Simulation summary

- AuSi (Immm): r2SCAN meta-GGA volume per atom 18 Å3/atom